With r²SCAN+rVV10, we obtain for ScTl3Sb2Se6 (#12) a Sb 5p electron count per atom (filled states) of 2.4, a Se 4p electron count per atom (filled states) of 4.6 and a mean energy of the filled selenium 4p states measured from the valence band edge of -2.69 eV.
With DFT (r2SCAN), we obtain for Ni5Ti (#65) a shear elastic modulus of 92.5 GPa, a Young modulus of 242 GPa, a ν of 0.31, a crystallographic density Dx of 8.50 g/cm^3, a B of 208 GPa and a universal elastic anisotropy index of 0.91.
Calculations on SnPdNiY (#216) with DFT (r2SCAN) yield a ⟨V_Bader⟩(Y) of 14.0 Å3, a ⟨V_Bader⟩(Ni) of 16.6 Å3, a ⟨V_Bader⟩(Pd) of 20.3 Å3 and a ⟨V_Bader⟩(Sn) of 21.5 Å3.
With r²SCAN+rVV10, we obtain for Bi4Te2O9Br2 (#99) an energy offset between the first and second valence bands of 0.07 eV.
With DFT (r2SCAN), we obtain for UB3H12 (#226) an electric field gradient Vzz at B of -0.25 ×10²¹ V/m², an asymmetry parameter of the electric field gradient at B of 0.00, a modulus of the boron nuclear quadrupole coupling e²Qq/h of 0.243 MHz, a highest zero-field quadrupole resonance frequency of the B nuclei of 0.122 MHz, an electric field gradient Vzz at H of 1.68 ×10²¹ V/m² and an asymmetry parameter of the electric field gradient at H of 0.22.
Calculations on SnAu3Mg2 (#123) with DFT (r2SCAN) yield an Au 5d electron count per atom (filled states) of 9.8, a barycentre of the filled part of the Au 5d band referenced to the Fermi energy of -5.08 eV, a Sn 5s electron count per atom (filled states) of 1.8, a barycentre of the filled part of the Sn 5s band referenced to the Fermi energy of -6.93 eV, a Sn 5p electron count per atom (filled states) of 2.9 and a barycentre of the filled part of the Sn 5p band referenced to the Fermi energy of -3.80 eV.
With DFT (r2SCAN), we obtain for AlCrV2 (#123) an average net Bader charge per V atom of 0.33 e, an average net Bader charge per Cr atom of -0.46 e and an average net Bader charge per Al atom of -0.21 e.
Calculations on C8H24Ge2InP (#2) with r²SCAN+rVV10 shifted to the HSE06 gap yield a direct absorption onset at α = 1 μm⁻¹ of 4.92 eV, a calculated blueshift of the absorption onset from the bandgap of 0.08 eV, a direct absorption onset at α = 10 μm⁻¹ of 5.45 eV, an α at 589 nm (direct transitions only) of 0.00 per μm and a theoretical maximum power conversion efficiency of a 0.5 μm thick solar cell from direct absorption of 0.0 %.
Calculations on CsKMn2Cl6 (C2/c) with r²SCAN+U+rVV10 yield an electric field gradient Vzz at Cs of 4.35 ×10²¹ V/m², an asymmetry parameter of the electric field gradient at Cs of 0.12, a modulus of the cesium nuclear quadrupole coupling e²Qq/h of 0.360 MHz, a highest zero-field quadrupole resonance frequency of the Cs nuclei of 0.077 MHz, an electric field gradient Vzz at K of -0.72 ×10²¹ V/m² and an asymmetry parameter of the electric field gradient at K of 0.00.
Calculations on NiNaAsO4 (#148) with r²SCAN+U yield a shear elastic modulus of 37.9 GPa, a Young modulus of 98.1 GPa, a ν of 0.29, a crystallographic density Dx of 3.92 g/cm^3, a B of 79.0 GPa and a universal elastic anisotropy index of 0.53.
With DFT (r2SCAN), we obtain for marcasite LiO2 (Pnnm) a VB1–VB2 splitting in the spin channel of the VBM of 0.18 eV.
Calculations on Pt2La7Te2 (#44) with DFT (r2SCAN) yield a net spin moment with SOC of 0.22 μB per formula unit.
With DFT (r2SCAN), we obtain for In2Pt2PdZr3Mg (#38) an elastic tensor component C44 of 53.7 GPa, an elastic tensor component C55 of 69.7 GPa and an elastic tensor component C66 of 77.1 GPa.
With DFT (r2SCAN), we obtain for Pu3AgK2O12 (#12) a VB1–VB2 splitting in the spin channel of the VBM of 0.01 eV.
Calculations on PdRh9Ti2 (#123) with DFT (r2SCAN) yield a ⟨V_Bader⟩(Ti) of 8.8 Å3, a ⟨V_Bader⟩(Rh) of 15.1 Å3 and a ⟨V_Bader⟩(Pd) of 14.1 Å3.
With r²SCAN+U+rVV10, we obtain for VTl2BrCl5 (#44) a formation enthalpy of -1.22 eV atom⁻¹.
Calculations on MnV5 (#65) with DFT (r2SCAN) yield a plasma frequency of 4.61 eV, an RMS Fermi velocity of 3.25 ×10⁵ m/s, a resistivity–mean free path product (ρλ) of 8.12 ×10⁻¹⁶ Ω m², a lowest plasma frequency ωp of 3.06 eV, a maximum plasma frequency of 6.02 eV and a product of bulk resistivity and mean free path (ρ0λ) along the optimal axis of 4.71 ×10⁻¹⁶ Ω m².
Calculations on Pd5SnAs (P4/mmm) with DFT (r2SCAN) yield a reflectivity for light of wavelength 450 nm of 53 %, a reflectivity for light of wavelength 550 nm of 62 %, a reflectivity for light of wavelength 633 nm of 65 % and a reflectivity for light of wavelength 650 nm of 64 %.
With DFT (r2SCAN), we obtain for GdSeO4F (#62) a calculated Eg^dir of 4.75 eV.
Calculations on Sr2FeF6 (P21/c) with r²SCAN+U yield a mean local plus induced spin moment per Fe atom of 4 μB.
Calculations on NiSrN3 (#12) with DFT (r2SCAN) yield a modulus of the nickel nuclear quadrupole coupling e²Qq/h of 28.4 MHz and a highest zero-field quadrupole resonance frequency of the Ni nuclei of 14.5 MHz.
Calculations on Pd2Mg10La (#69) with DFT (r2SCAN) yield a ⟨V_Bader⟩(La) of 28.8 Å3, a ⟨V_Bader⟩(Mg) of 14.3 Å3 and a ⟨V_Bader⟩(Pd) of 44.0 Å3.
With r²SCAN+rVV10, we obtain for Rb3Ca2NpS6 (C2/m) an effective mass of electrons of 4.40 m_0.
With hybrid DFT (HSE06), we obtain for UFeBa2O6 (#225) a max abs(m) in Fe atomic spheres of 4.06 μB and a max abs(m) in U atomic spheres of 0.96 μB.